Calculated properties

an isolated pair of neutral B and Si atoms, lowest electronic state found, relative to the separate atoms by scalar-relativistic CCSD(T) (remark: not checked against measurements) → potential energy of interaction with the atoms 0.7 Å apart 78.78 eV, potential energy of interaction with the atoms 0.8 Å apart 51.69 eV, potential energy of interaction with the atoms 0.9 Å apart 34.82 eV, potential energy of interaction with the atoms 1 Å apart 23.28 eV, potential energy of interaction with the atoms 1.1 Å apart 15.01 eV, potential energy of interaction with the atoms 1.2 Å apart 9.058 eV
oxygen vacancy (V_O) close to the interface between amorphous SiO₂ and amorphous InGaZnO₄, 0.3 Å deep in the a-SiO₂ layer measured from interface 1, bonded to 1 In, 1 Si and 1 Zn by HSE06 (remark: one site in one model; shallow levels aren't counted; a nearby site is lower; a lower state of another sort isn't counted) → q for E_VBM ≤ EF ≤ E_CBM in a-InGaZnO₄ 2 e
polar orthorhombic ZrO₂ (space group 29) with cation-site Ba at 6.25% and compensating O vacancies on 3.12% of the O sublattice, (111) thin film under +2% biaxial strain, one quasirandom Zr₃₀Ba₂O₆₂ supercell by PBEsol (remark: not checked against measurements; the polar phase is strongly distorted) → lattice parameter a 5.283 Å, unit-cell parameter b 5.098 Å, lattice parameter c 5.172 Å
amorphous phase of In-Ga-Zn-O with 1:1:2 cation stoichiometry, O atom (bonded to 2 In and 3 Zn; to 2 In and 2 Zn without the defect; 3.77 Å from the defect) at interstitial H (charge -1; as H on metal; nearest metals Zn at 1.5 Å, In at 2.0 Å, In at 3.3 Å, Zn at 3.6 Å and In at 3.7 Å) by LAK on r2SCAN geometries (remark: such values missed their lab check; a learned potential made the glass; usually not the lowest form at this charge; includes a lasting rearrangement of the glass) → NQCC C_Q for ¹⁷O 3.22 MHz